Task: estimate the LAK ΔSCF on r2SCAN geometries result for an O atom (neighbours Ga at 1.81 Å (which has 4 O), Zn at 1.89 Å (4 O), Zn at 1.93 Å (3 O); 3.2 Å from the defect) at an O vacancy holding one H (charge -1; as H on metal; the missing O was bonded to 1 Ga and 3 Zn; nearest metals Zn at 1.7 Å, Ga at 1.8 Å, Zn at 2.1 Å, Zn at 2.1 Å and Ga at 3.4 Å) in amorphous 1:3:6 indium-gallium-zinc oxide (remark: not checked against measurements; a learned potential made the glass; it may ionize in a larger cell; metals trap two of the electrons, and in HSE06 such forms are almost never as stable as charge +1; without the cell's charged background, about 0.2 eV higher per unit of positive charge).
Answer: O 1s XPS binding energy shift vs. the mean over O atoms in the defect-free film -0.44 eV

Q: What does LAK ΔSCF on r2SCAN geometries give for an O atom (neighbours Ga at 1.84 Å (which has 4 O), Zn at 1.89 Å (4 O), Ga at 1.90 Å (4 O); 2.04 Å from the defect) at an O vacancy (charge +2; the missing O was bonded to 1 Ga and 2 Zn; nearest metals Zn at 1.9 Å, Ga at 2.2 Å, Zn at 2.6 Å, Ga at 3.2 Å and Ga at 3.9 Å) in amorphous Ga-Zn mixed oxide with a molar Ga-to-Zn ratio of 1:2 (remark: not checked against measurements; a learned potential made the glass; includes a lasting rearrangement of the glass; without the cell's charged background, about 0.2 eV higher per unit of positive charge)?
A: The O 1s XPS binding energy shift vs. the mean over O atoms in the defect-free film is 1.21 eV.

Task: estimate the PBEsol ΔSCF on r2SCAN geometries result for a Pt-on-Ge substitution in rutile GeO<sub>2</sub> (space group P4<sub>2</sub>/mnm) (charge 0, atom: O with 2 Ge at 1.86 to 1.89 Å and 1 Pt at 1.98 Å, 2.0 Å from the defect) (remark: such values missed their lab check).
Answer: O 1s BE shift vs. pristine crystal 0.05 eV

Task: estimate the LAK ΔSCF on r2SCAN geometries result for an O atom (neighbours Ga at 1.85 Å (which has 4 O), Zn at 1.92 Å (4 O), In at 2.06 Å (4 O); 3.04 Å from the defect) at an O vacancy holding one H (charge +1; as H on metal; the missing O was bonded to 1 In, 1 Ga and 1 Zn; nearest metals Zn at 2.0 Å, Ga at 2.0 Å, In at 2.9 Å, Ga at 3.1 Å and Ga at 3.2 Å) in amorphous 1:2:1 indium-gallium-zinc oxide (remark: not checked against measurements; a learned potential made the glass; without the cell's charged background, about 0.2 eV higher per unit of positive charge).
Answer: O 1s XPS binding energy shift vs. the mean over O atoms in the defect-free film 0.62 eV

Task: estimate the r2SCAN ΔSCF on r2SCAN+rVV10 geometries result for an O atom (bonded to C and Si; one of 3 alike) of intact adsorbed Si(OEt)4 on bare Ge(100) in the p(2×2) buckled-dimer reconstruction (coverage 0.78 per nm²) (remark: not checked against measurements).
Answer: O 1s binding energy minus that of O attached to C and Si in gas-phase Si(OC2H5)4 0.08 eV, initial-state part of the O 1s shift (relative to O bonded to C and Si in gaseous Si(OEt)4) 1.33 eV and final-state (screening) part of the O 1s shift (relative to O bonded to C and Si in gaseous Si(OEt)4) -1.25 eV

Task: estimate the HSE06 ΔSCF on r2SCAN geometries result for an O atom (neighbours Zn at 1.98 Å (which has 4 O), Zn at 1.98 Å (4 O), Zn at 2.09 Å (4 O), In at 2.10 Å (5 O); 2.54 Å from the defect) at an O vacancy (charge +2; the missing O was bonded to 1 In, 1 Ga and 2 Zn; nearest metals Zn at 2.1 Å, Zn at 2.3 Å, In at 2.4 Å, Ga at 2.4 Å and Zn at 3.3 Å) in amorphous 2:1:3 indium-gallium-zinc oxide (remark: not checked against measurements; a learned potential made the glass; without the cell's charged background, about 0.2 eV higher per unit of positive charge).
Answer: O 1s XPS binding energy shift vs. the mean over O atoms in the defect-free film 0.34 eV

Q: What does r2SCAN ΔSCF on r2SCAN+rVV10 geometries give for an O atom (bonded to C, and to Ti of the surface) of intact adsorbed COS on TiSi<sub>2</sub>(001) (Strukturbericht C54, clean surface) (coverage 0.64 per nm²) (remark: not checked against measurements; the thin slab distorts; the surface is metastable, as it has a lower form; partly dissociated, with a bond stretched by over 18%)?
A: The O 1s BE shift (after adding the work function of the surface without adsorbates, reference: O attached to C in COS vapor) is -5.82 eV, the O 1s BE shift, initial-state part (adsorbate-free surface WF added, reference: O bonded to C in gas-phase COS) is -2.05 eV and the O 1s BE shift due to final-state effects, referenced to O bound to C in COS vapor (WF of the adsorbate-free surface added to the BE) is -3.77 eV.

Task: estimate the PBEsol ΔSCF on r2SCAN+rVV10 geometries result for a surface O atom (bonded to 4 La; 0.9 Å below the adsorbate-free surface's top heavy atom) beside reacted HCl (split into Cl (on La) and H (on O)) on adsorbate-free hexagonal La<sub>2</sub>O<sub>3</sub>(0001) (coverage 0.83 per nm²) (remark: its lab check passed, but had no case like this; the substrate's O line converged slowly; other products may be lower; a little less sure, as it converged slowly).
Answer: O 1s core-level shift with respect to the substrate line -0.12 eV

Task: estimate the HSE06 ΔSCF on r2SCAN+rVV10 geometries result for an O atom (in C11H10Co2O5; bonded to C; one of 5 alike) of the adsorbed product of the step CCTBA → CO* + C11H10Co2O5* (CCTBA dissociates at its Co-C bond) on bare α-Al2O3(0001) (coverage 0.73 per nm²) (remark: not checked against measurements; the product may have lower forms; less sure, as electrons probably drifted into a level that the hole pulls down).
Answer: core-level O 1s binding-energy shift (relative to O bonded to C in gaseous CCTBA) -1.27 eV

Q: What does r2SCAN ΔSCF give for an O atom (neighbours In at 2.08 Å (which has 5 O), In at 2.14 Å (6 O), In at 2.21 Å (6 O), In at 2.30 Å (6 O)) in amorphous In-Zn mixed oxide with a molar In-to-Zn ratio of 5:1 (defect-free, quenched sample 5) (remark: not checked against measurements; a learned potential made the glass)?
A: The O 1s XPS binding energy shift vs. the mean over O atoms in the defect-free film is 0.21 eV.

Q: What does RPBE ΔSCF on r2SCAN+rVV10 geometries give for an O atom (bonded to P, and to 2 Mo of the surface) of intact adsorbed BuPO3H2 on clean Mo(110) (coverage 0.65 per nm²) (remark: not checked against measurements)?
A: The core-level O 1s binding-energy shift (relative to O bonded to P in gaseous BuPO3H2, after adding the adsorbate-free surface's work function) is 0.15 eV.

Q: What does HSE06 ΔSCF give for an O atom (bonded to 2 Si at 1.61 to 1.65 Å with an angle of 162°; 4.6 Å from the defect's centre; 0.6 Å into the amorphous SiO2 from the interface) at a Si vacancy with added H (charge +1; 3.1 Å into the Si from the interface) in a stack of SiO<sub>2</sub>/Si(001) (model 3) (remark: atoms' shifts narrowly missed their lab check; one small model of the interface; atoms move off their sites)?
A: The E<sub>B</sub>(O 1s, with defect) − E<sub>B</sub>(O 1s, same atom without defect) is 1.05 eV.

Q: What does r2SCAN ΔSCF give for a P-on-Si substitution paired with a missing O atom in hafnon (HfSiO<sub>4</sub>) (charge -3, atom: O with 1 P at 1.71 Å and 2 Hf at 2.14 to 2.31 Å, 1.5 Å from the defect) (remark: such values missed their lab check)?
A: The O 1s BE shift vs. pristine crystal is -1.43 eV, the initial-state component of the oxygen 1s XPS chemical shift, referenced to the defect-free host is -0.80 eV and the core-hole screening component of the oxygen 1s XPS chemical shift vs. the defect-free crystal is -0.63 eV.

Task: estimate the r2SCAN ΔSCF result for an O atom (bonded to 1 Si at 1.63 Å, 1 Hf at 2.04 Å and 1 Ti at 2.07 Å; bonded to the added Si; 2.0 Å into the monoclinic HfO2(001) from the electrode's outer plane) at Si on Hf's site (2.9 Å into the monoclinic HfO2(001) from the electrode's outer plane) in a stack of m-phase HfO<sub>2</sub>(001) contacted on both sides by Ti<sub>3</sub>AlC(001) (remark: atoms' shifts narrowly missed their lab check; one small model of the interface; the stack's own moments are left out).
Answer: E<sub>B</sub>(O 1s, with defect) − E<sub>B</sub>(O 1s, same atom without defect) 1.07 eV

Q: What does r2SCAN ΔSCF on HSE06 geometries give for an O atom (bonded to 2 Si at 1.64 Å with an angle of 122°; 6.2 Å from the defect's centre; 3.8 Å into the amorphous SiO2 from the interface) at interstitial H (charge +1; 0.1 Å into the amorphous SiO2 from the interface) in a stack of N-incorporated SiO<sub>2</sub> on 4H-SiC(11-20) (remark: atoms' shifts narrowly missed their lab check; one small model of the interface)?
A: The O 1s binding energy shift relative to the average inside the defect-free amorphous SiO<sub>2</sub> is 0.46 eV.

Task: estimate the r2SCAN ΔSCF on HSE06 geometries result for an O atom (bonded to 2 Si at 1.61 to 1.65 Å with an angle of 138°; 4.7 Å from the defect's centre; 1.0 Å into the amorphous SiO2 from the Si0.75Ge0.25/SiO2 interface at the channel's upper face) at an O vacancy with added 2 F (charge 0; 0.2 Å into the Si0.75Ge0.25 from the Si0.75Ge0.25/SiO2 interface at the channel's upper face) in a stack of HfO2/SiO2 on Si0.75Ge0.25(001) strained to Si (remark: atoms' shifts narrowly missed their lab check; one small model of the interface; the alloy is an ordered stand-in).
Answer: O 1s BE shift vs. the mean BE inside defect-free a-SiO<sub>2</sub> on the channel's top surface -0.85 eV

Q: What does HSE06 ΔSCF on r2SCAN geometries give for an O atom (of a hydroxyl; neighbours Zn at 2.06 Å (which has 4 O), Zn at 2.07 Å (4 O), In at 2.18 Å (6 O); H at 0.979 Å; 0.98 Å from the defect) at interstitial H (charge +1; as a hydroxyl; nearest metals Zn at 2.3 Å, Zn at 2.5 Å, Zn at 2.5 Å, Zn at 2.5 Å and In at 2.6 Å) in amorphous In-Zn oxide (In:Zn = 1:3) (remark: a learned potential made the glass; without the cell's charged background, about 0.2 eV higher per unit of positive charge)?
A: The O 1s XPS binding energy shift vs. the mean over O atoms in the defect-free film is 2.00 eV.

Task: estimate the LAK ΔSCF on r2SCAN geometries result for an O atom (neighbours Ga at 1.86 Å (which has 4 O), Ga at 1.98 Å (6 O), In at 2.19 Å (6 O); 2.5 Å from the defect) at interstitial H (charge -1; as H on metal; nearest metals In at 1.8 Å, Zn at 2.5 Å, Ga at 2.9 Å, In at 3.1 Å and Ga at 3.1 Å) in amorphous InGaZnO4 (cooled at 3 K/ps) (remark: not checked against measurements; a learned potential made the glass; usually not the lowest form at this charge; includes a lasting rearrangement of the glass; without the cell's charged background, about 0.2 eV higher per unit of positive charge).
Answer: O 1s XPS binding energy shift vs. the mean over O atoms in the defect-free film -0.44 eV

Q: What does r2SCAN ΔSCF on HSE06 geometries give for an O atom (bonded to 2 Ga at 1.89 to 1.99 Å, 1 Al at 1.93 Å and 1 Zn at 2.16 Å; 3.0 Å from the defect's centre; 0.9 Å into the amorphous InGaZn4O7 from the interface) at an O vacancy with added F (charge +1; 0.3 Å into the amorphous Al2O3 from the interface) in a stack of Al<sub>2</sub>O<sub>3</sub> on InGaZn<sub>4</sub>O<sub>7</sub> (both amorphous) (remark: atoms' shifts narrowly missed their lab check; one small model of the interface)?
A: The O 1s binding energy shift relative to the average inside the defect-free amorphous InGaZn<sub>4</sub>O<sub>7</sub> is 1.90 eV.

Q: What does HSE06 ΔSCF give for an O atom (bonded to 1 Si at 1.70 Å, 1 Al at 1.88 Å and 1 In at 2.36 Å; bonded to the added Si; 0.4 Å into the amorphous Al2O3 from the interface) at a Ga dangling bond (backed by two As and one O) with Si in place of the Ga (charge 0; 0.2 Å into the In0.5Ga0.5As from the interface) in a stack of Al2O3 on cation-terminated In0.5Ga0.5As(001) (remark: atoms' shifts narrowly missed their lab check; one small model of the interface; the alloy is an ordered stand-in)?
A: The E<sub>B</sub>(O 1s, with defect) − E<sub>B</sub>(O 1s, same atom without defect) is 0.54 eV.

Q: What does HSE06 ΔSCF on r2SCAN geometries give for a hydroxyl's O at interstitial H (charge -1; with two electrons trapped on metals) in amorphous Ga-Zn mixed oxide with a molar Ga-to-Zn ratio of 1:1 (remark: a learned potential made the glass; without the cell's charged background, about 0.2 eV higher per unit of positive charge; some sites may ionize in a larger cell; most sites include a lasting rearrangement of the glass)?
A: The avg. ΔBE(O 1s) (6 sites bonded to 3 Zn, vs. mean O BE of the defect-free film) is 0.60 eV.

Q: What does LAK ΔSCF on r2SCAN geometries give for an O atom (bonded to 2 Hf at 2.12 to 2.23 Å and 2 Zr at 2.20 to 2.33 Å; 3.2 Å from the defect's centre; 4.0 Å into the orthorhombic Hf0.5Zr0.5O2 from the electrode's outer plane that the polarization points towards) at interstitial O (1.9 Å into the orthorhombic Hf0.5Zr0.5O2 from the electrode's outer plane that the polarization points towards) in a stack of W(001)/orthorhombic Hf<sub>0.5</sub>Zr<sub>0.5</sub>O<sub>2</sub>/W(001) stack with 6.0 extra O atoms per nm² (remark: atoms' shifts narrowly missed their lab check; one small model of the interface; the stack has a lower, rebuilt form; includes a wider rearrangement of the stack; the shift's zero is unsure by a few tenths of an eV)?
A: The oxygen 1s binding-energy shift relative to the mean line of defect-free orthorhombic Hf<sub>0.5</sub>Zr<sub>0.5</sub>O<sub>2</sub> atoms 3 to 5.5 Å from the metal is -0.09 eV.

Q: What does r2SCAN ΔSCF on r2SCAN+rVV10 geometries give for an O atom (in C6H15O6Si; bonded to H and O; accepting an H bond from O, donating an H bond to O) of the adsorbed product of the step O-Si(OEt)3* + O3 → O-Si(OEt)2(OCHMe-OOOH)* (earlier: Si(OEt)4 binds at O-H and loses OEt as EtOH) on (101) face of alpha-cristobalite SiO<sub>2</sub> carrying 4.9 hydroxyls per square nanometre as single silanols (coverage 0.61 per nm²) (remark: not checked against measurements; the product may have lower forms; less sure, as electrons probably drifted into a level that the hole pulls down)?
A: The O 1s core-level shift (CLS) from O bonded to O in the free O<sub>3</sub> molecule is -1.59 eV and the final-state term of the O 1s CLS (ref. O bound to O in gas-phase O<sub>3</sub>) is -1.25 eV.

Task: estimate the PBEsol ΔSCF on HSE06 geometries result for an O atom (bonded to 1 Si at 1.63 Å and 1 Hf at 2.08 Å with an angle of 131°; 2.0 Å from the defect's centre; 0.9 Å into the amorphous HfO2 from the interface) at a Si vacancy (charge 0; 0.4 Å into the Si from the interface) in a stack of HfO<sub>2</sub> on (001) silicon (remark: atoms' shifts narrowly missed their lab check; one small model of the interface).
Answer: O 1s binding energy shift relative to the average inside the defect-free amorphous HfO<sub>2</sub> -0.30 eV, initial-state term of the O 1s XPS chemical shift, measured from the mean peak position within the amorphous HfO<sub>2</sub> layer of the model without the defect -0.23 eV and final-state relaxation component of the oxygen 1s photoemission shift from the average line inside the amorphous HfO<sub>2</sub> before the defect is introduced -0.07 eV